compound & case & functional & remark & impurity segregation energy at the most favourable site with respect to a substitutional lattice site in bulk NiSi2 (negative = exothermic) [eV] \\
\hline
Cu substituting for Ni at the Σ5 (310)[001] symmetric tilt grain boundary in fluorite NiSi2 & one solute atom per 0.92 nm² & GGA-PBEsol & not checked against measurements & -1.28 \\